Calculated properties

Q: What does a device simulation on DFT inputs give for BiSbS3 (space group Pnma, no. 62) (wavelength: 980, thickness: 1500, diameter: 30, bias: 3, gap: HSE06, bands: hse06, hole mobility: 5.2) (remark: with an input set by hand)?
A: The mobility of holes in the photodiode is 5.2 cm²/(V s).

Q: What does AMSET (on r²SCAN's bands) give for CaGeO3 wollastonite (space group P-1) (wavelength: 193, thickness: 2000, diameter: 50, bias: 3, gap: HSE06, bands: semilocal, electron mobility: 32) (remark: with an input set by hand)?
A: The mobility of holes in the photodiode is 1.3 cm²/(V s).

Task: estimate the AMSET (on r²SCAN's bands) result for h-yttrium indium oxide.
Answer: mobility of holes in the photodiode 7.7 cm²/(V s)